r²SCAN gives the (100) surface of MgBeSi2As4 (space group I-4) a specific surface energy of 0.8 J m-2.

AFQMC on the volume (with the RPA's size correction) predicts that MgS4Zn3 (space group P-43m, #215) has a V_0 (AFQMC) of 20.48 Å³ per atom, an AFQMC volume correction of 1.8 % and a B_0 (AFQMC) of 64 GPa.